Crystal  Symmetry  Theory  Result
MoHf4N4  I4/m  r2SCAN  bandwidth of hyperbolic dispersion 0.00 eV; chroma C* 4; CIELAB lightness 80; colour coordinate a* -2; b* 4; smallest principal value of ħω_p 1.80 eV
Sn2Th  Cmcm  r²SCAN+rVV10  bandwidth of hyperbolic dispersion 0.00 eV; chroma C* 3; CIELAB lightness 78; colour coordinate a* 1; b* 3; smallest principal value of ħω_p 2.24 eV
Sn2Ni2TiSc  R3m  r²SCAN+rVV10  bandwidth of hyperbolic dispersion 0.00 eV; chroma C* 1; CIELAB lightness 75; colour coordinate a* -1; b* 0.0; smallest principal value of ħω_p 2.15 eV
Bi4Ti4Hf  I4/m  r2SCAN  bandwidth of hyperbolic dispersion 0.00 eV; chroma C* 4; CIELAB lightness 73.6; colour coordinate a* -2; b* 3; smallest principal value of ħω_p 1.40 eV
Pd12Th3Dy  P-3m1  r2SCAN  bandwidth of hyperbolic dispersion 0.00 eV; chroma C* 4; CIELAB lightness 75; colour coordinate a* -1; b* -3; smallest principal value of ħω_p 3.01 eV
Zr32C31  Pm-3m  r2SCAN  bandwidth of hyperbolic dispersion 0.00 eV; chroma C* 6; CIELAB lightness 72; colour coordinate a* 0.00; b* 6; smallest principal value of ħω_p 2.23 eV
Pd5Se2  C2/c  r2SCAN  bandwidth of hyperbolic dispersion 0.00 eV; chroma C* 4; CIELAB lightness 75; colour coordinate a* 1; b* 3; smallest principal value of ħω_p 2.53 eV
β-molybdenum diboride  -  r2SCAN  bandwidth of hyperbolic dispersion 0.00 eV; chroma C* 4; CIELAB lightness 74; colour coordinate a* 0.00; b* 4.1; smallest principal value of ħω_p 5.58 eV
In7Pt4La3  C2/m  r2SCAN  bandwidth of hyperbolic dispersion 0.00 eV; chroma C* 9; CIELAB lightness 81; colour coordinate a* 0.00; b* 9; smallest principal value of ħω_p 2.30 eV
Nb2Te  C2/m  r2SCAN  bandwidth of hyperbolic dispersion 0.00 eV; chroma C* 3; CIELAB lightness 78; colour coordinate a* 0.00; b* 3; smallest principal value of ħω_p 1.26 eV
ZnPdSc  Cmcm  r2SCAN  bandwidth of hyperbolic dispersion 0.00 eV; chroma C* 11; CIELAB lightness 75; colour coordinate a* 7; b* 8; smallest principal value of ħω_p 4.41 eV
Mo  Im-3m  r2SCAN  bandwidth of hyperbolic dispersion 0.00 eV; chroma C* 1; CIELAB lightness 81.8; colour coordinate a* -1; b* 0.0; smallest principal value of ħω_p 8.67 eV
CdHo4  I4/mmm  r2SCAN  bandwidth of hyperbolic dispersion 0.00 eV; chroma C* 6; CIELAB lightness 77; colour coordinate a* 6; b* 1; smallest principal value of ħω_p 2.49 eV
AlSc3Si2  Cmcm  r2SCAN  bandwidth of hyperbolic dispersion 0.00 eV; chroma C* 2; CIELAB lightness 73; colour coordinate a* -2; b* 1; smallest principal value of ħω_p 2.08 eV
CuHf2Ge4  Cmcm  r2SCAN  bandwidth of hyperbolic dispersion 0.00 eV; chroma C* 6; CIELAB lightness 80; colour coordinate a* 0.00; b* 6; smallest principal value of ħω_p 2.34 eV
Zn2PtTi  F-43m  r2SCAN  bandwidth of hyperbolic dispersion 0.00 eV; chroma C* 8; CIELAB lightness 76; colour coordinate a* 3; b* 7; smallest principal value of ħω_p 2.24 eV
HfGe  Pnma  r²SCAN+rVV10  bandwidth of hyperbolic dispersion 0.00 eV; chroma C* 4; CIELAB lightness 76; colour coordinate a* 1; b* 4; smallest principal value of ħω_p 2.56 eV
Ni2SrSi  Pmmn  r²SCAN+rVV10  bandwidth of hyperbolic dispersion 0.32 eV; chroma C* 7; CIELAB lightness 78; colour coordinate a* 1; b* 7; smallest principal value of ħω_p 1.11 eV
Co6Fe5Ge  Immm  r2SCAN  bandwidth of hyperbolic dispersion 0.00 eV; chroma C* 2; CIELAB lightness 78.7; colour coordinate a* 0.00; b* 2; smallest principal value of ħω_p 4.64 eV
A15 V3Ge  -  r2SCAN  bandwidth of hyperbolic dispersion 0.00 eV; chroma C* 1; CIELAB lightness 82; colour coordinate a* 1; b* 1; smallest principal value of ħω_p 3.53 eV
Al2Cu5Pd  Pbam  r2SCAN  bandwidth of hyperbolic dispersion 0.00 eV; chroma C* 15; CIELAB lightness 79.9; colour coordinate a* 9; b* 12; smallest principal value of ħω_p 6.71 eV
FeW5Ta6  Immm  r2SCAN  bandwidth of hyperbolic dispersion 0.00 eV; chroma C* 4; CIELAB lightness 78; colour coordinate a* 2; b* 3; smallest principal value of ħω_p 4.65 eV
Zn2Ti4O  Fd-3m  r2SCAN  bandwidth of hyperbolic dispersion 0.00 eV; chroma C* 2; CIELAB lightness 78; colour coordinate a* -1; b* -1; smallest principal value of ħω_p 1.38 eV
SnAuSm  P63mc  r2SCAN  bandwidth of hyperbolic dispersion 0.00 eV; chroma C* 4; CIELAB lightness 80; colour coordinate a* -2; b* 4; solar absorptance of a flat surface 48 %